compound & symmetry & case & functional & remark & result \\
\hline
h-boron nitride & P6₃/mmc & missing nitrogen atom next to a hydrogen interstitial, at the measured lattice, charge +1, spin 1/2, about Cs symmetry, nucleus: B with 3 N at 1.44 to 1.49 Å, 2.43 Å from the atom with the most spin, mean of 2 alike & HSE06 & this charge is never the stable one; in a test radical the isotropic part was over 25% off the all-electron value & a_iso(¹¹B) 6.62 MHz; A_dip(¹¹B) (A∥ = A_iso + 2A_dip) 0.89 MHz \\
Si (silicon) & - & substitutional boron atom next to a manganese interstitial, charge +1, spin 5/2, about C3v symmetry, nucleus: B with 4 Si at 2.09 to 2.18 Å and 1 Mn at 2.21 Å, part of the defect, 2.21 Å from the atom with the most spin & DD-PBE0 on HSE06 geometries & - & a_iso(¹¹B) -5.09 MHz; A_dip(¹¹B) (A∥ = A_iso + 2A_dip) 0.70 MHz; ¹¹B quadrupolar coupling constant CQ -0.70 MHz; integrated spin magnetization in the atom's Voronoi volume 0.079 electrons \\
4H-SiC & P63mc & B on Si's site next to interstitial O, 4H polytype, charge 0, spin 1/2, on the hexagonal site of Si, about C1 symmetry, nucleus: B with 1 O at 1.38 Å and 2 C at 1.59 Å, part of the defect, 2.59 Å from the atom with the most spin & r²SCAN on HSE06 geometries & in a test radical the isotropic part was over 25% off the all-electron value & a_iso(¹¹B) -1.77 MHz; A_dip(¹¹B) (A∥ = A_iso + 2A_dip) 2.26 MHz \\